When LiSc3O3N (Pm-3m) is calculated with DFT (PBEsol), the total magnetic moment per atom is 0.00 μ_B/atom.
When Ca5Ge4Te9 (P-3m1) is calculated with r2SCANh, the formation enthalpy is -1.02 eV/atom.
When NbON (Pca21) is calculated with a fit to the RPA's screening (on r2SCAN's bands), the range-separation parameter is 1.51 Å⁻¹.
We ran Boltzmann equation in r2SCAN on BiSnRb (I-42d) and found that its off-diagonal share of the lattice thermal conductivity at 300 K from r2SCAN Boltzmann transport is 20.15 %, its ratio of κL in the most conductive direction to that in the least conductive at 300 K (Boltzmann transport, r²SCAN) is 1.05, its lowest principal lattice thermal conductivity at 300 K from the phonon Boltzmann equation with r2SCAN force constants is 0.28 W/(m·K), its average phonon linewidth-to-frequency ratio at 300 K from the Boltzmann transport equation with r2SCAN is 4.36 % and its r²SCAN-calculated mean κph at 300 K is 0.28 W/(m·K).
When Fe2O(CO2)F4 (P21/c) is calculated with r2SCAN+U+rVV10, the largest atom-resolved magnetic moment is 3.76 μB, the μ_0M_s is 0.00 T and the energy change from FM to the most stable non-FM ordering is -261 meV per magnetic atom.
When Al2Mg3B8O (R-3m) is calculated with DFT (r2SCAN), the total magnetic moment per atom is 0.00 μ_B/atom.
We ran r2SCAN+rVV10 on Al3SbTe3 (Pmm2) (temperature: 300) and found that its c-axis κ_lat at 300 K from first-principles Boltzmann transport (r²SCAN) is 4.70 W/(m·K).
We ran Boltzmann equation in r2SCAN+U on PtPdNi2Zn2O8 (P2221) (temperature: 300, grain: 50) (remark: without scattering by spins) and found that its orientation-averaged phonon thermal conductivity at T = 300 K from r²SCAN+U Boltzmann transport calculations is 32.76 W/(m·K), its smallest principal value of the lattice thermal conductivity tensor at 300 K from the Boltzmann transport equation with r²SCAN+U is 31.79 W/(m·K), its r2SCAN+U Boltzmann-transport phonon thermal conductivity anisotropy factor (highest/lowest direction) at T = 300 K is 1.07 and its mean phonon thermal conductivity κph at 300 K and 50 nm grain size calculated using r2SCAN with a Hubbard U correction is 7.3 W/(m·K).
We ran DFT (PBEsol) on Zn2CdLaP3 (P63mc) and found that its formation enthalpy is -0.59 eV/atom.
When the (11-2) face of ZnK4SeS2 (P21/c) is calculated with DFT (r2SCAN) (remark: perhaps lowered by a distortion), the surface energy per unit area is 0.21 J m-2.
When HgCu2O4 (I41/a) (no spin) is calculated with r2SCAN+U, the atomic volume is 11.1 Å3/atom.
When the (100) surface of Ta5Al3 (P-4m2) is calculated with DFT (r2SCAN), the surface energy per unit area is 2.47 J m-2.
We ran DFT (r2SCAN) on TcZnO3 (Pca21) and found that its mass density is 6.69 g/cm3, its energy above the lowest-energy combination of other phases is 58 meV atom⁻¹ and its energy of cohesion is 4.85 eV/atom.
When SnZn2SiN4 (Pmn21) is calculated with DFT (r2SCAN), the formation enthalpy is -0.51 eV/atom.
We ran DFT (r2SCAN) on the (021) face of GeSiO4 (P2/c) and found that its ionization potential (IP) is 8.17 eV.
We ran DFT (r2SCAN) on Zn3MgO4 (P63mc) and found that its rigidity modulus is 44 GPa and its Young's modulus E is 120 GPa.
When InZn2AuSb8 (P21) is calculated with DFT (r2SCAN), the calculated Eg is 0.30 eV.
We ran DFT (r2SCAN) on the (011) surface of Ni3Si2 (Pmmn) (no spin) and found that its surface energy per unit area is 1.79 J m-2.
We ran DFT (r2SCAN) on Ga3CaN3 (R3m) and found that its rigidity modulus is 102 GPa and its Young's modulus E is 248 GPa.
We ran r2SCAN+rVV10 on the (101) face of TcMo2 (P42/mmc) and found that its surface energy per unit area is 3.50 J m-2.
We ran Boltzmann equation in PET-MAD, on a structure that the potential relaxed and DFT didn't on Ba2TiO4 (P21/c) (temperature: 300) and found that its direction-averaged lattice thermal conductivity at 300 K from the phonon BTE with a machine-learning interatomic potential is 1.20 W/(m·K), its κph at 300 K along the most thermally conductive direction, from the BTE using a machine learning potential (MLP) is 1.43 W/(m·K), its LTC in the most thermally resistive direction at 300 K from the phonon Boltzmann equation with MLIP force constants is 1.06 W/(m·K), its ratio of largest to smallest principal lattice thermal conductivity at 300 K from the phonon Boltzmann equation with a machine-learnt potential is 1.34, its average isotopically pure lattice thermal conductivity at 300 K (BTE, machine-learning potential) is 1.20 W/(m·K) and its MLIP-BTE average phonon linewidth normalized by frequency at 300 K is 4.89 %.
When VPbO3 (I4/m) is calculated with r2SCAN+U, the rigidity modulus is 43 GPa and the Young's modulus E is 108 GPa.
We ran DFT (r2SCAN) on Cu2Co2Ti3Sb4 (P-4m2) and found that its atomic volume is 18.5 Å3/atom.
When NbAlBa2O6 (Fm-3m) is calculated with hybrid DFT (HSE06), the total magnetic moment per atom is 0.00 μ_B/atom.
When MnLi3F6 (P1) is calculated with r2SCAN+U (remark: the magnetic order is undecided), the largest atom-resolved magnetic moment is 3.29 μB, the μ_0M_s is 0.47 T and the energy change from FM to the most stable non-FM ordering is 0.0 meV per magnetic atom.
When Cr2S3O12 (R-3) is calculated with r2SCAN+U, the total magnetic moment per atom is 0.00 μ_B/atom.
We ran Meep, on r2SCAN on Os2ReZr6 (I4/mmm) (gap: HSE06, wavelength: 365, period: 100, width: 30, height: 150) and found that its 365 nm extinction ratio as a wire-grid polarizer is 39.3 dB and its transmission of the wire grid at 365 nm is 65 %.
When MoWB4 (R3m) is calculated with DFT (r2SCAN), the mass density is 9.80 g/cm3, the energy above the lowest-energy combination of other phases is 11 meV atom⁻¹, the energy of cohesion is 6.79 eV/atom and the density of states at the Fermi level is 0.31 per eV per atom.
We ran r2SCAN's bands fitted to HSE06's (with spin-orbit coupling) on BaNiO2 (Cmcm) (temperature: 600, bands: hse06, carriers: holes, doping: 19) and found that its E_CBM − E_VBM of the bands used (HSE06+SOC) is 2.66 eV.
When YHfTaB6 (P6mm) (spin-orbit: if heavy) is calculated with Ziman's formula (on r2SCAN's electron-phonon coupling, with PBEsol's spin-orbit correction), the temperature coefficient of the phonon-limited resistivity at 300 K (r2SCAN, with any spin-orbit correction) is 0.508 % per K.
When Bi2Pd3 (P-6m2) is calculated with DFT (LDA), the formation enthalpy is -0.20 eV/atom.
We ran DFT (r2SCAN) on Ti2Mg4O3N3 (P-3m1) and found that its plasma frequency anisotropy ωp,mid/ωp,max along the principal axes is 1, its planar-surface αs is 71 %, its luminous transmittance in daylight (200 nm film) is 3 %, its plasmonic figure of merit −ε′/ε″ at 555 nm is 0.00, its spectral reflectance at 555 nm is 19 % and its reflectance contrast between polarisations at 555 nm is 12 points.